| Compound | Symmetry | Case | Functional | Remark | Result |
|---|---|---|---|---|---|
| CsK2At3 (10-10) surface | #164 | 4.5 Å film | r²SCAN | - | ionization potential 5.1 eV |
| Ru2Co2PtAl5 | #99 | Va_Co (q = 0) center (14-fold site), 40-atom cell | GGA-PBEsol | - | D(E) averaged from about 0.4 eV below to about 0.4 eV above E_F 0.512 states/eV per atom; spin polarization around the Fermi energy -0.05 % |
| Cu5Pt3Ni6 | #8 | - | GGA-PBEsol | - | average distance d_avg from Pt to the 12 nearest atoms 2.628 Å |
| Ti3W2Zn | - | (110) thin film, about 9 Å thick | HSE | - | electron work function 4.8 eV |
| RbCrSe2 (11-20) surface | #160 | 7.6 Å film | BLYP | - | net magnetic moment μ 0.8 μ_B/atom |
| PdAuCu3 (001) surface | #15 | 4.3 Å film | r²SCAN | - | electron work function 5.1 eV |
| Au3Ag8 (100) surface | #12 | 8.7 Å film | HISS | doubtful: it includes the strain energy of another functional's geometry | surface energy σ 1.0 J m⁻² |
| La2BiFeO6 | #146 | Bi_La (q = 0) center (site 2 of 2), 30-atom cell | DD-RSH-CAM | - | computed largest eigenvalue gap in the neighborhood of the Fermi level 4.007 eV; computed E_LUMO − E_HOMO 4.007 eV; total magnetization of the cell 15 Bohr magnetons; maximum atom-resolved spin moment 4.411 Bohr magnetons |
| Pt4Pd3 (010) surface | #71 | 5.9 Å film | HSE | - | computed energy gap 0.0 eV |
| cubic magnesium nitride | - | Br_N center (site 2 of 2), 1 in 16 | PET-OMat-S (machine-learned potential) | - | substitutional energy 3.2 eV |
| Sb2SSeI2 | #6 | isolated sheet, 3 layers | rVV10 | - | cleaving energy 0.3 J m⁻² |
| RbCaH2F | #123 | Sb_Ca center, 1 in 6 | r²SCAN | - | substitutional energy 4.9 eV |
| RhZn7 | Fm-3m | neutral C interstitial, 32-atom cell, Zn-rich | WC | doubtful: it includes the strain energy of another functional's geometry | E_form 2.8 eV |
| Hf2Zr4CN5 | Pmmm | O substituting for N (site 1 of 3), 1 in 20 | GGA-PBEsol | - | D(E) averaged from about 0.4 eV below to about 0.4 eV above E_F 0.312 states/eV per atom |
| PdAu4Ag4 (001) surface | #139 | 6.0 Å film | HSE | doubtful: the k-mesh, or the interpolation on it, may be too coarse | D(E) averaged from about 0.2 eV below to about 0.2 eV above E_F 0.276 states/eV per atom |
| Ca2Nb2O7 | C2/m | (110) surface, 16.4 Å film | GGA-PBEsol | - | electron affinity (EA) 3.0 eV |